First-principles data

Within DFT (PBE), ordered NiGe0.25Si0.75 [Pm] is found to have a volume per atom of 13 Å3/atom.

Within DFT (PBE), CoNiCu2Al4 [P4/mmm] (SL with (m, n) = (1, 1)) is found to have a volume per atom of 13 Å3/atom.